DFT results

At the r²SCAN level, the Si–F complex (Si_C–F_i) in 4H-silicon carbide (4H polytype, charge +1, on the C site with 4 Si at 1.89 Å) (remark: such values missed their lab check; the frozen core may make Si's shifts 10 to 20% too large) shows a Si 2p EB(defective) − EB(pristine) in the initial-state picture for an atom 0.8 Å from the defect centre of -0.91 eV, a Si 2p EB(defective) − EB(pristine) in the initial-state picture for an atom 2.1 Å from the defect centre of -0.14 eV, a Si 2p EB(defective) − EB(pristine) in the initial-state picture for an atom 2.4 Å from the defect centre of 1.36 eV, a Si 2p binding-energy shift from the defect-free crystal in the initial-state approximation (average of 2 atoms 2.5 Å from the defect center) of -0.15 eV, a Si 2p binding-energy shift from the defect-free crystal in the initial-state approximation (average of 2 atoms 3.3 Å from the defect center) of 0.44 eV and a Si 2p EB(defective) − EB(pristine) in the initial-state picture for an atom 3.5 Å from the defect centre of 0.59 eV.
According to r²SCAN, the P–Ti complex (P_Si–Ti_Si) in beta-silicon nitride (charge +1) (remark: such values missed their lab check) has a Si 2p EB(defective) − EB(pristine) in the initial-state picture for an atom 4.0 Å from the defect centre of 0.66 eV, a Si 2p EB(defective) − EB(pristine) in the initial-state picture for an atom 4.4 Å from the defect centre of 0.57 eV and a Si 2p EB(defective) − EB(pristine) in the initial-state picture for an atom 4.5 Å from the defect centre of 0.20 eV.